Calculated properties

We ran B2GP-PLYP-D3(BJ)//ωB97X-D3(BJ) on the gas-phase dissociation Cu(acac)(PMe3) → Cu(acac) + PMe3 (acac: acetylacetonato) (remark: not checked against measurements) and found that its bond dissociation energy at 0 K is 1.95 eV.

We ran r2SCAN-D4//ωB97X-D3(BJ) on the gas-phase dissociation CoCp(CO)(SMe2) → CoCp(CO) + Me2S (remark: not checked against measurements; a ground state's spin is unsure) and found that its bond dissociation energy at 0 K is 1.12 eV.

We ran PBE0-D3(BJ)//ωB97X-D3(BJ) on the gas-phase dissociation Pt(CO)3(NMe3) → Pt(CO)3 + NMe3 (remark: not checked against measurements) and found that its bond dissociation energy at 0 K is 0.42 eV.

When the gas-phase dissociation CoCp(PMe3) → CoCp + PMe3 is calculated with r2SCAN-D4//ωB97X-D3(BJ) (remark: not checked against measurements), the bond dissociation energy at 0 K is 2.30 eV.

We ran ωB97M-V//ωB97X-D3(BJ) on the gas-phase dissociation BMe2(CH2Ph) → BMe2 + CH2Ph (remark: not checked against measurements) and found that its bond dissociation energy at 0 K is 3.97 eV.

When the gas-phase dissociation BPhCl2 → BCl2 + Ph is calculated with r2SCAN-D4//ωB97X-D3(BJ) (remark: not checked against measurements), the bond dissociation energy at 0 K is 4.73 eV.

When SbCl3(thf) → SbCl3 + thf in the gas phase (thf: tetrahydrofuran) is calculated with B2GP-PLYP-D3(BJ)//ωB97X-D3(BJ) (remark: not checked against measurements), the bond dissociation energy at 0 K is 0.49 eV.

We ran CCSD(T)//ωB97X-D3(BJ) on the gas-phase dissociation WFCl4 → WFCl3 + Cl (remark: not checked against measurements) and found that its bond dissociation energy at 0 K is 3.02 eV.

When the gas-phase dissociation LaCl3(py) → LaCl2(py) + Cl (py: pyridine) is calculated with PBE0-D3(BJ)//ωB97X-D3(BJ) (remark: not checked against measurements), the bond dissociation energy at 0 K is 5.00 eV.

We ran B2GP-PLYP-D3(BJ)//ωB97X-D3(BJ) on the gas-phase dissociation Mn(OH)(Me-amd) → Mn(Me-amd) + OH (Me-amd: N,N'-dimethylacetamidinato) (remark: not checked against measurements) and found that its bond dissociation energy at 0 K is 4.42 eV.

When BF3(pyridine) → BF3 + pyridine, isolated molecules (py: pyridine) is calculated with CCSD(T)//ωB97X-D3(BJ) (remark: not checked against measurements), the bond dissociation energy at 0 K is 1.01 eV.

We ran r2SCAN-D4//ωB97X-D3(BJ) on the gas-phase dissociation TiCl3(dmp) → TiCl3 + dmp (dmp: 3-dimethylaminopropyl) (remark: not checked against measurements) and found that its bond dissociation energy at 0 K is 2.77 eV.